TaZn (P4/nmm) by HSE06 -> density of electronic states g(E) within roughly 0.4 eV on either side of the Fermi level 0.621 states/eV per atom
U$_2$TlSe$_6$ (Immm) by PBEsol -> calculated band gap E$_g$ 0.00 eV
Ru$_5$Ni$_3$ (P3m1), Cu-on-Ru substitution (site 2 of 5), 20% Cu doping by r2SCAN -> spin polarisation near the Fermi level -25.74 %, net spin magnetic moment per cell 1.819 μB, maximum site-projected spin moment 0.674 μB
HgZn$_3$S$_4$ (Pm), neutral S monovacancy (site 3 of 8), cell size N$_{atoms}$ = 32 by r2SCAN -> mean outward relaxation of the nearest neighbours around the defect -0.080 angstrom, displacement d$_{max}$ of the most displaced host atom 0.682 angstrom
chalcopyrite silver gallium disulfide (I$\bar{4}$2d), Se-on-Ag substitution, 1 out of 8 by MACE-MPA-0 (machine-learned potential) -> substitutional energy 1.64 eV
BaAlSiH (P3m1) by HSE06+BSE -> optical transition energy (median) 2.972 eV
Co$_3$Al$_4$(10$\bar{1}$1) surface (R$\bar{3}$m), 3.4 Å slab by r2SCAN -> E$_{surf}$ 2.09 J m⁻²
Na$_2$LiTlCl$_6$ (R3), neutral Na on the Tl site, cell size N$_{atoms}$ = 40 by r2SCAN -> mean outward relaxation of the nearest neighbours around the defect 0.012 angstrom, displacement d$_{max}$ of the most displaced host atom 0.616 angstrom
MgCdTe2 (Pmn21), (100) surface, 11.4 Å film by optB88-vdW -> ionisation energy 5.73 eV
RhCo$_3$ (Pm$\bar{3}$m), Nb-on-Rh substitution, 1 out of 8 by HSE06 -> density of electronic states g(E) within roughly 0.4 eV on either side of the Fermi level 0.360 states/eV per atom, spin polarisation near the Fermi level -36.54 %, net spin magnetic moment per cell 54.66 μB, maximum site-projected spin moment 2.163 μB
HfS$_3$ (hafnium trisulphide) (P2$_1$/m), Lu-on-Hf substitution, 1 out of 8 by r2SCAN+D3(BJ) (remark: doubtful: the moment doesn't fit the electron count, so bands are partly filled on this k-mesh) -> net spin magnetic moment per cell 0.876 μB, maximum site-projected spin moment 0.071 μB
NaBiHf$_2$O$_6$ (C2/m), neutral O monovacancy (2-fold site), cell size N$_{atoms}$ = 30 by optPBE-vdW (remark: doubtful) -> calculated largest spacing between adjacent energy levels near the Fermi level 1.419 eV